Ir1 Li1 Se2 [P-3m1] by r2SCAN -> ΔE$_{f}$ -0.76 eV atom⁻¹
HgSc2S4 [Fd-3m] by r2SCAN -> ΔE$_{f}$ -1.65 eV atom⁻¹
RaSnS$_{2}$ [C2/m] by r2SCAN+rVV10 -> ΔE$_{f}$ -1.43 eV atom⁻¹
Li$_{2}$Be(CN$_{2}$)$_{2}$ [P4$_{2}$/nnm] by HSE06 -> ΔE$_{f}$ -0.62 eV atom⁻¹
La2ZnO2Te2 [P-4m2] by r2SCAN -> ΔE$_{f}$ -2.50 eV atom⁻¹
KLi5Se3 [Amm2] by r2SCAN+rVV10 -> ΔE$_{f}$ -1.39 eV atom⁻¹
RhBe$_{3}$ [P6$_{3}$/mmc] by PBEsol -> ΔE$_{f}$ -0.45 eV atom⁻¹
La$_{4}$NpS$_{5}$ [I4/m] by r2SCAN -> ΔE$_{f}$ -2.35 eV atom⁻¹
ZnGeN2 [I-42d] by r2SCAN -> ΔE$_{f}$ -0.33 eV atom⁻¹
RbAu$_{2}$NbS$_{4}$ [I222] by r2SCAN+rVV10 -> ΔE$_{f}$ -0.78 eV atom⁻¹
Ta$_{2}$Pt$_{3}$Se$_{8}$ [Pbam] by r2SCAN -> ΔE$_{f}$ -0.74 eV atom⁻¹
(H$_{3}$O)PbI$_{3}$ [R3] by r2SCAN -> ΔE$_{f}$ -0.69 eV atom⁻¹
anti-PbO-type CoSe by r2SCAN -> ΔE$_{f}$ -0.21 eV atom⁻¹; vs experiment: CoSe (P63/mmc): formation enthalpy = -14.6 kcal/mol (298 K)
CdSiN$_{2}$ [Pmc2$_{1}$] by HSE06 -> ΔE$_{f}$ -0.52 eV atom⁻¹
Ni$_{3}$CdN [Pm$\bar{3}$m] by r2SCAN -> ΔE$_{f}$ -0.10 eV atom⁻¹
Co$_{4}$Cu$_{3}$Be$_{2}$Al$_{3}$ [P4/mmm] by r2SCAN -> ΔE$_{f}$ -0.30 eV atom⁻¹
K2BaMgPt [P4/nmm] by r2SCAN -> ΔE$_{f}$ -0.43 eV atom⁻¹
PaRuSn [Pnma] by r2SCAN -> ΔE$_{f}$ -0.54 eV atom⁻¹
LaSn2 [Cmmm] by r2SCAN -> ΔE$_{f}$ -0.71 eV atom⁻¹
LiSrAlH$_{6}$ [F$\bar{4}$3m] by r2SCAN -> ΔE$_{f}$ -0.40 eV atom⁻¹
BeSiAs$_{2}$ [P$\bar{4}$m2] by r2SCAN -> ΔE$_{f}$ -0.29 eV atom⁻¹
Ag4ICl5 [C2/m] by r2SCAN+D4 -> ΔE$_{f}$ -0.57 eV atom⁻¹
InAlS2 [C2/c] by r2SCAN -> ΔE$_{f}$ -0.96 eV atom⁻¹
ReTcB4 [P-6m2] by r2SCAN -> ΔE$_{f}$ -0.47 eV atom⁻¹
Ag$_{3}$PF$_{6}$ [P$\bar{3}$1m] by r2SCAN+rVV10 -> ΔE$_{f}$ -1.82 eV atom⁻¹
ZnTiN$_{2}$ [Pmc2$_{1}$] by r2SCAN -> ΔE$_{f}$ -1.06 eV atom⁻¹
PdBe12 [I4/mmm] by r2SCAN -> ΔE$_{f}$ -0.06 eV atom⁻¹
marcasite RuP$_{2}$ by r2SCAN+rVV10 -> ΔE$_{f}$ -0.70 eV atom⁻¹
wolframite-type MgMoO$_{4}$ by r2SCAN -> ΔE$_{f}$ -2.49 eV atom⁻¹; vs experiment: MgMoO4 (C2/m): formation enthalpy = -329.9 kcal/mol (298 K)
KHgF$_{3}$ [R3c] by optB86b-vdW -> ΔE$_{f}$ -2.06 eV atom⁻¹
LiTi$_{4}$Si$_{4}$ [C2/m] by r2SCAN -> ΔE$_{f}$ -0.66 eV atom⁻¹
KSb$_{3}$O$_{5}$ [P2$_{1}$/c] by r2SCAN -> ΔE$_{f}$ -1.54 eV atom⁻¹